First-principles data

tetragonal Mg₅Ru₄In (P4/mmm, tetragonal)
functional: GGA-PBEsol
average DOS within approximately ±0.2 eV of the Fermi level: 0.954 states/eV per atom
VRH shear modulus G: 40.59 GPa
E_Hill: 105.9 GPa
elastic stiffness constant C11: 120.5 GPa
elastic stiffness constant C12: 94.88 GPa
elastic stiffness constant C13: 72.90 GPa

cubic Nb₆AlIn (Pm3̄, cubic)
functional: HSE
average DOS within approximately ±0.2 eV of the Fermi level: 0.741 states/eV per atom

Ti3Co2Cu (P4/mmm), +1.5% shear strain between [001] and [100]
functional: rMS-RPBEl
average DOS within approximately ±0.2 eV of the Fermi level: 1.183 states/eV per atom

Ti5Nb4Al (P4/mmm), on the lattice of Ti5W4Al
functional: r2SCAN+SOC
average DOS within approximately ±0.2 eV of the Fermi level: 1.488 states/eV per atom

cubic MgLa₃Ru (Pm3̄m, cubic), +1% biaxial strain in the (001) plane, other dimensions held
functional: GGA-PBEsol
average DOS within approximately ±0.2 eV of the Fermi level: 0.950 states/eV per atom
elastic strain energy: 2.145 meV per atom
average in-plane normal stress (+ tensile, − compressive): 1.078 GPa

cubic Nb₆InGa (Pm3̄, cubic)
functional: v2-sregTM
remark: doubtful: the cell's symmetry or starting geometry may have kept it from a lower structure
average DOS within approximately ±0.2 eV of the Fermi level: 1.464 states/eV per atom

tetragonal Fe₅WSi₄ (P4/mmm, tetragonal)
functional: r²SCAN
average DOS within approximately ±0.2 eV of the Fermi level: 0.253 states/eV per atom
VRH shear modulus G: 158.3 GPa
E_Hill: 401.5 GPa
elastic stiffness constant C11: 541.9 GPa
elastic stiffness constant C12: 151.8 GPa
elastic stiffness constant C13: 176.0 GPa

TiVMoN3 (P3m1)
functional: GGA-PBEsol
remark: doubtful
average DOS within approximately ±0.2 eV of the Fermi level: 0.511 states/eV per atom

monoclinic Zr₂MoSi₂ (C2/m, monoclinic)
functional: HSE03
average DOS within approximately ±0.2 eV of the Fermi level: 0.418 states/eV per atom

tetragonal Ta₄Pt₅Pd (P4/mmm, tetragonal), +4.5% uniaxial strain along [100]
functional: r²SCAN
average DOS within approximately ±0.2 eV of the Fermi level: 0.705 states/eV per atom
uniaxial tensile stress (negative in compression): 9.401 GPa

monoclinic PtPd₂Zn₆ (C2/m, monoclinic)
functional: HISS
average DOS within approximately ±0.2 eV of the Fermi level: 0.189 states/eV per atom

trigonal Hf₃CoNi₂Si₃ (P3m1, trigonal)
functional: BLYP
remark: doubtful: the average over energy may be far from the value at the Fermi level itself, and can even change the other way
average DOS within approximately ±0.2 eV of the Fermi level: 0.549 states/eV per atom

tetragonal ScNbMnFe (P4₂/mmc, tetragonal), +4.5% biaxial strain in the (001) plane
functional: GGA-PBEsol
average DOS within approximately ±0.2 eV of the Fermi level: 0.918 states/eV per atom
spin polarization near the Fermi level: -54.16 %
highest spin moment of any atom: 0.637 μB
elastic strain energy: 56.18 meV per atom
average in-plane normal stress (+ tensile, − compressive): 13.32 GPa

trigonal K₂TiN₂ (P3̄m1, trigonal), -1.2% biaxial strain in the (0001) plane
functional: optB86b-vdW
average DOS within approximately ±0.2 eV of the Fermi level: 0.444 states/eV per atom

InNbS3 (P21/m)
functional: LDA
average DOS within approximately ±0.2 eV of the Fermi level: 0.224 states/eV per atom

Ba3N (Cmme)
functional: HSEsol+SOC
average DOS within approximately ±0.2 eV of the Fermi level: 0.867 states/eV per atom

hexagonal Au₂PbGa₂ (P6₃/mmc, hexagonal)
functional: r2SCAN+rVV10
remark: doubtful
average DOS within approximately ±0.2 eV of the Fermi level: 0.329 states/eV per atom

cubic La₆In₂C (Fm3̄m, cubic), at 6 GPa
functional: LDA
average DOS within approximately ±0.2 eV of the Fermi level: 0.920 states/eV per atom

trigonal Hf₂C (P3̄m1, trigonal), on the lattice of Ta2C
functional: WC
average DOS within approximately ±0.2 eV of the Fermi level: 0.548 states/eV per atom
Fermi-surface average of vF: 3.584 10⁵ m/s

orthorhombic CrCo₂ (Cmcm, orthorhombic)
functional: optB86b-vdW
average DOS within approximately ±0.2 eV of the Fermi level: 1.147 states/eV per atom

orthorhombic ZrTaV₆ (Amm2, orthorhombic)
functional: GGA-PBEsol
average DOS within approximately ±0.2 eV of the Fermi level: 1.582 states/eV per atom

tetragonal Pb₅Bi₂OSe (P4/mmm, tetragonal)
functional: AM05
average DOS within approximately ±0.2 eV of the Fermi level: 0.226 states/eV per atom

Ba5AuZn4 (P4/mmm)
functional: r2SCAN+SOC
average DOS within approximately ±0.2 eV of the Fermi level: 0.847 states/eV per atom

Ti5Ni3 (P4/mmm)
functional: GGA-PBEsol
average DOS within approximately ±0.2 eV of the Fermi level: 1.097 states/eV per atom